Formula	Symmetry	Theory	Result
AlPt$_5$Mg$_4$	P4/mmm	r²SCAN	CIELAB lightness 81; colour parameter a* 3; CIELAB yellow-blue coordinate b* 1; C* (CIELAB color) 3
HgTlBr$_2$F	P2$_1$/m	r2SCAN+rVV10	principal EFG component V$_{zz}$ at the Tl site 4.72 ×10²¹ V/m²; quadrupole asymmetry parameter for thallium 0.96; principal EFG component V$_{zz}$ at the F site 5.58 ×10²¹ V/m²; quadrupole asymmetry parameter for fluorine 0.07
ordered CaGa$_{2.5}$Al$_{1.5}$	P-4m2	r²SCAN	principal EFG component V$_{zz}$ at the Ca site 0.82 ×10²¹ V/m²; quadrupole asymmetry parameter for calcium 0.32; modulus of the calcium nuclear quadrupole coupling e²Qq/h 0.809 MHz; highest nuclear quadrupole resonance frequency of calcium 0.172 MHz
LiAuBr2	R-3m	r2SCAN+rVV10	effective mass of electrons in the (001) plane 1.4 m₀; electron effective mass along the c axis 0.18 m₀
Pt$_8$PdB$_5$	C2/m	r²SCAN	average net Bader charge per Pd atom 0.05 e; average net Bader charge per Pt atom -0.28 e; average net Bader charge per B atom 0.43 e
ZnAgRhLa$_2$	P2$_1$/m	r²SCAN	DOS(E$_F$) 0.58 per eV per atom
CsCoScCl6	C2	r2SCAN+U+rVV10	b-axis hole mass m$_h$,b 4.7 m₀; m$_h$* along a 6.6 m₀; m$_h$* along c 17 m₀
VGaF$_6$	R-3	r2SCAN+U	hole effective mass in the ab plane 17 m₀; m$_h$* along c 40 m₀
CoRh2Te2	Ibam	r²SCAN	cobalt 3d density of states at the Fermi energy per eV per cobalt atom 0.82; rhodium 4d density of states at the Fermi energy per eV per rhodium atom 0.70; tellurium 5s density of states at the Fermi energy per eV per tellurium atom 0.039; tellurium 5p density of states at the Fermi energy per eV per tellurium atom 0.26
Cu$_{14}$RhNi	Amm2	r²SCAN	(ρλ)_max (worst transport axis) 12.3 ×10⁻¹⁶ Ω m²
Ga$_3$Mg$_6$Sr$_2$	P-62m	r²SCAN	reflectance at a wavelength of 450 nm 58 %; reflectance at a wavelength of 550 nm 51 %; reflectance at a wavelength of 633 nm 58 %; reflectance at a wavelength of 650 nm 58 %
Cr$_2$InBaO$_8$	P-3	r2SCAN+U	mean atomic volume 15.3 A^3/atom